Calculated properties

| Compound | Case | Method | Remark | Adsorption energy (negative values indicate binding) [eV] |
|---|---|---|---|---|
| Rh(EtCp)(CO)2 adsorbed on Rh(111) precovered with 5.7 NH per nm² | supercell area of 1.57 nm² | optB88-vdW//rev-vdW-DF2 | the same calculation in rev-vdW-DF2 missed its lab check on clean surfaces | -2.54 |